Calculations on La2Mg4NiIr (Amm2, #38) with r²SCAN yield an imaginary part of the interband dielectric function at 0.5 eV of 62, an imaginary part of the interband dielectric function at 0.75 eV of 43, an imaginary part of the interband dielectric function at 1 eV of 25, an imaginary part of the interband dielectric function at 1.25 eV of 27, an imaginary part of the interband dielectric function at 1.5 eV of 23 and an imaginary part of the interband dielectric function at 2 eV of 21.
With r²SCAN, we obtain for Ti4InGeC2 (P-6m2, #187) an imaginary part of the interband dielectric function at 0.5 eV of 32, an imaginary part of the interband dielectric function at 0.75 eV of 35, an imaginary part of the interband dielectric function at 1 eV of 33, an imaginary part of the interband dielectric function at 1.25 eV of 28, an imaginary part of the interband dielectric function at 1.5 eV of 24 and an imaginary part of the interband dielectric function at 2 eV of 19.
With r²SCAN, we obtain for CaAl (I4/mmm, #139) an imaginary part of the interband dielectric function at 0.5 eV of 23, an imaginary part of the interband dielectric function at 0.75 eV of 22, an imaginary part of the interband dielectric function at 1 eV of 29, an imaginary part of the interband dielectric function at 1.25 eV of 35, an imaginary part of the interband dielectric function at 1.5 eV of 34 and an imaginary part of the interband dielectric function at 2 eV of 17.
Calculations on Y2Cu3Al (Fmmm, #69) with r²SCAN yield an imaginary part of the interband dielectric function at 0.5 eV of 92, an imaginary part of the interband dielectric function at 0.75 eV of 55, an imaginary part of the interband dielectric function at 1 eV of 31, an imaginary part of the interband dielectric function at 1.25 eV of 20, an imaginary part of the interband dielectric function at 1.5 eV of 16 and an imaginary part of the interband dielectric function at 2 eV of 7.1.
Calculations on SrPdGa3 (Cmcm) with r²SCAN yield an imaginary part of the interband dielectric function at 3 eV of 10 and an imaginary part of the interband dielectric function at 5 eV of 6.2.
Calculations on PdAgZn4 (Cmmm, #65) with r²SCAN yield an imaginary part of the interband dielectric function at 3 eV of 10 and an imaginary part of the interband dielectric function at 5 eV of 4.8.
With r²SCAN, we obtain for Ca2ZnAl (P4/mmm, #123) an imaginary part of the interband dielectric function at 3 eV of 7.4 and an imaginary part of the interband dielectric function at 5 eV of 3.9.
Calculations on Ti5Ru4Au (P4/mmm, #123) with r²SCAN yield an imaginary part of the interband dielectric function at 3 eV of 26 and an imaginary part of the interband dielectric function at 5 eV of 13.
With r²SCAN, we obtain for Ga5Sn4 (I4/mmm, #139) an imaginary part of the interband dielectric function at 0.5 eV of 87, an imaginary part of the interband dielectric function at 0.75 eV of 66, an imaginary part of the interband dielectric function at 1 eV of 47, an imaginary part of the interband dielectric function at 1.25 eV of 39, an imaginary part of the interband dielectric function at 1.5 eV of 38 and an imaginary part of the interband dielectric function at 2 eV of 24.
Calculations on Nb2PTe2 (R-3m, #166) with r2SCAN+rVV10 yield an imaginary part of the interband dielectric function at 3 eV of 17 and an imaginary part of the interband dielectric function at 5 eV of 5.1.
Calculations on BaPtSn (C2/m, #12) with r²SCAN yield an imaginary part of the interband dielectric function at 3 eV of 7.0 and an imaginary part of the interband dielectric function at 5 eV of 6.2.
Calculations on Lu2PtSi (Amm2, #38) with r²SCAN yield an imaginary part of the interband dielectric function at 0.5 eV of 37, an imaginary part of the interband dielectric function at 0.75 eV of 33, an imaginary part of the interband dielectric function at 1 eV of 34, an imaginary part of the interband dielectric function at 1.25 eV of 28, an imaginary part of the interband dielectric function at 1.5 eV of 23 and an imaginary part of the interband dielectric function at 2 eV of 20.
With r²SCAN, we obtain for BaCaNi4Si2 (P-6m2) an imaginary part of the interband dielectric function at 0.5 eV of 13, an imaginary part of the interband dielectric function at 0.75 eV of 13, an imaginary part of the interband dielectric function at 1 eV of 10, an imaginary part of the interband dielectric function at 1.25 eV of 14, an imaginary part of the interband dielectric function at 1.5 eV of 13 and an imaginary part of the interband dielectric function at 2 eV of 9.9.
Calculations on BaSrNi4Ge2 (P-6m2, #187) with r²SCAN yield an imaginary part of the interband dielectric function at 3 eV of 6.6 and an imaginary part of the interband dielectric function at 5 eV of 5.0.
With r²SCAN, we obtain for SmTl (Pm-3m, #221) an imaginary part of the interband dielectric function at 3 eV of 9.5 and an imaginary part of the interband dielectric function at 5 eV of 9.1.
Calculations on BaCa3Au4 (P4/mmm, #123) with r²SCAN yield an imaginary part of the interband dielectric function at 3 eV of 8.7 and an imaginary part of the interband dielectric function at 5 eV of 5.2.
With r²SCAN, we obtain for Hf3Pd12Zn (P4/mmm) an imaginary part of the interband dielectric function at 0.5 eV of 27, an imaginary part of the interband dielectric function at 0.75 eV of 20, an imaginary part of the interband dielectric function at 1 eV of 11, an imaginary part of the interband dielectric function at 1.25 eV of 12, an imaginary part of the interband dielectric function at 1.5 eV of 15 and an imaginary part of the interband dielectric function at 2 eV of 33.
With r²SCAN, we obtain for Au5Zn2Al2 (C2/m) an imaginary part of the interband dielectric function at 3 eV of 8.1 and an imaginary part of the interband dielectric function at 5 eV of 3.5.
With r²SCAN, we obtain for Ca3Cu6Sn5 (Immm, #71) an imaginary part of the interband dielectric function at 3 eV of 12 and an imaginary part of the interband dielectric function at 5 eV of 6.7.
With r²SCAN, we obtain for SrIrSn2 (P21/m) an imaginary part of the interband dielectric function at 0.5 eV of 40, an imaginary part of the interband dielectric function at 0.75 eV of 34, an imaginary part of the interband dielectric function at 1 eV of 26, an imaginary part of the interband dielectric function at 1.25 eV of 20, an imaginary part of the interband dielectric function at 1.5 eV of 15 and an imaginary part of the interband dielectric function at 2 eV of 12.
Calculations on ScHfRhCu (F-43m, #216) with r²SCAN yield an imaginary part of the interband dielectric function at 0.5 eV of 91, an imaginary part of the interband dielectric function at 0.75 eV of 52, an imaginary part of the interband dielectric function at 1 eV of 26, an imaginary part of the interband dielectric function at 1.25 eV of 12, an imaginary part of the interband dielectric function at 1.5 eV of 8.4 and an imaginary part of the interband dielectric function at 2 eV of 8.3.
Calculations on Pd3Ga (Cmcm, #63) with r²SCAN yield an imaginary part of the interband dielectric function at 0.5 eV of 40, an imaginary part of the interband dielectric function at 0.75 eV of 36, an imaginary part of the interband dielectric function at 1 eV of 33, an imaginary part of the interband dielectric function at 1.25 eV of 30, an imaginary part of the interband dielectric function at 1.5 eV of 24 and an imaginary part of the interband dielectric function at 2 eV of 17.
With r²SCAN, we obtain for Pt7SnSb2 (I4/mmm, #139) an imaginary part of the interband dielectric function at 3 eV of 14 and an imaginary part of the interband dielectric function at 5 eV of 6.7.
Calculations on YTe5 (Cmcm, #63) with r2SCAN+rVV10 yield an imaginary part of the interband dielectric function at 3 eV of 5.2 and an imaginary part of the interband dielectric function at 5 eV of 8.8.